MoCu$_{3}$RuNi$_{3}$ [Aem2]
functional: vdW-DF
density of states within about 0.4 eV of the Fermi level: 1.031 states/eV per atom

Cu$_{2}$Ni$_{3}$Sn$_{2}$ [Cm], strained +3% in shear between [100] and [010]
functional: r2SCAN
density of states within about 0.2 eV of the Fermi level: 0.611 states/eV per atom
energy relative to the unstrained cell: 1.008 meV/atom
shear stress: 0.732 GPa

MgGeF$_{6}$ [P-31c]
functional: HSE06
onset of strong absorption (10 per μm): 9.144 eV
reflectance at 589 nm: 2.546 %
refractive index at 589 nm: 1.380
extinction coefficient at 589 nm: 0.000
refractive index at 193 nm: 1.440
extinction coefficient at 193 nm: 0.000

SnPtS4 [P-4m2], +2% uniaxial strain along [001]
functional: MACE-MPA-0 (machine-learned potential)
energy relative to the unstrained cell: 1.411 meV/atom
uniaxial stress, positive in tension: 0.997 GPa